| crystal | space group | case | theory | density of states within about 0.4 eV of the Fermi energy [states/eV per atom] | highest spin moment of any atom [μ_B] |
|---|---|---|---|---|---|
| trigonal KV2Br6 | No. 162 | ferromagnetic (0001) sheets with alternating magnetization | SOGGA | 0.709 | 2.287 |